{"compound": "WMoO6", "space_group": "Pmma, no. 51", "system": "Pmma order with 33% unlike pairs", "method": "PET-OMat-S (machine-learned potential)", "energy relative to the Pmma order with 67% unlike pairs [meV/atom]": -0.547}